DFT results

formula & space group & case & functional & net spin magnetization summed over all Hf sites [electrons] & net spin magnetization summed over all Mg sites [electrons] & net spin magnetization summed over all O sites [electrons] & net spin magnetization summed over all W sites [electrons] \\
\hline
monoclinic HfO2 & P21/c & Mg on Hf's site next to W on Hf's site, charge -2, spin 1, about C1 symmetry & HSE06 hybrid DFT & 0.07 & 0.00 & 0.43 & 1.50 \\